Formula; Case; Functional; Remark; Result
(101) surface of α-cristobalite SiO2 with 4.9 Q³ silanols/nm²; "band of the bend of OH bonded to Si (mixed with the motion of the slab's own bonds; Si-O stretch of OH bonded to Si; the higher in wavenumber of 2 such; 3 modes per cell) at the reacting site before the step O-H* + HfCl4 → O-HfCl3* + HCl, cell area 1.6 nm²"; PBEsol; such values missed their lab check in r2SCAN+rVV10; harmonic wavenumber (intensity-weighted mean) 991 cm-1
Si; complex formed by interstitial F and a substitutional In atom, charge 0, C1 but nearly Cs symmetry, local vibrational mode: the only one, mainly a stretch of Si-F; HSE06 at r2SCAN's lattice; -; harmonic wavenumber (64-site cell, one k-point) 761 cm-1